Compound; Case; Method; Remark; Result
a-InGaZnO4 cooled at a rate of 270 × 10¹² K/s; O atom (bonded to 2 Ga and 1 Zn at 1.79 to 2.01 Å), defect-free, quenched sample 2; r2SCAN with semicore states; "such values missed their lab check; a learned potential made the glass; the sign means little, as η is near 1"; ¹⁷O QCC (C_Q) 5.04 MHz
amorphous Ga-Zn-O with Ga:Zn = 5:1; "O atom (bonded to 2 Ga and 1 Zn; 2.82 Å from the defect) at an O vacancy holding two H (charge 0; as two H on metals; the missing O was bonded to 3 Ga; nearest metals Ga at 1.6 Å, Ga at 2.0 Å, Ga at 2.1 Å, Ga at 3.5 Å and Ga at 3.5 Å)"; LAK on r2SCAN geometries; "such values missed their lab check; a learned potential made the glass"; ¹⁷O QCC (C_Q) 2.61 MHz
amorphous In-Ga-Zn-O (In:Ga:Zn = 4:2:3); O atom (bonded to 1 In and 2 Zn at 1.91 to 2.13 Å), defect-free, quenched sample 4; LAK on r2SCAN geometries; "such values missed their lab check; a learned potential made the glass"; ¹⁷O QCC (C_Q) 3.79 MHz
amorphous In-Ga-Zn oxide (In:Ga:Zn = 2:2:1); O atom (bonded to 1 In and 2 Ga at 1.81 to 2.07 Å), defect-free, quenched sample 1; LAK on r2SCAN geometries; "such values missed their lab check; a learned potential made the glass"; ¹⁷O QCC (C_Q) 5.30 MHz
amorphous In-Ga-Zn-O (In:Ga:Zn = 3:1:2); "O atom (bonded to 3 In and 1 Zn; 2.91 Å from the defect) at interstitial H (charge -1; as H on metal; nearest metals Zn at 1.8 Å, In at 1.9 Å, In at 2.8 Å, Zn at 3.1 Å and Ga at 3.3 Å)"; HSE06 on r2SCAN geometries; "such values missed their lab check; a learned potential made the glass; usually not the lowest form at this charge"; ¹⁷O QCC (C_Q) -3.03 MHz
amorphous In-Zn-O with In:Zn = 1:3; O atom (bonded to 4 Zn at 1.94 to 1.98 Å), defect-free, quenched sample 1; r2SCAN with semicore states; "such values missed their lab check; a learned potential made the glass"; ¹⁷O QCC (C_Q) 3.00 MHz
amorphous In-Ga-Zn-O (In:Ga:Zn = 10:1:1); "O atom (bonded to 4 In; 2.88 Å from the defect) at an O vacancy (charge 0; the missing O was bonded to 2 In and 1 Zn; nearest metals In at 1.7 Å, In at 1.9 Å, Zn at 2.1 Å, In at 3.4 Å and In at 3.5 Å)"; r²SCAN; "such values missed their lab check; a learned potential made the glass; it may ionize in a larger cell"; "¹⁷O QCC (C_Q) -1.00 MHz; ηQ 0.56"
amorphous In-Ga-Zn-O (In:Ga:Zn = 1:3:6); "O atom (neighbours Ga at 1.79 Å (which has 4 O), Zn at 1.96 Å (3 O), In at 2.14 Å (5 O); 2.43 Å from the defect) at interstitial H (charge -1; as H on metal; nearest metals Zn at 1.7 Å, In at 1.8 Å, In at 2.7 Å, Zn at 3.3 Å and In at 3.4 Å)"; LAK on r2SCAN geometries; "such values missed their lab check; a learned potential made the glass; usually not the lowest form at this charge"; "¹⁷O QCC (C_Q) 4.80 MHz; ηQ 0.64"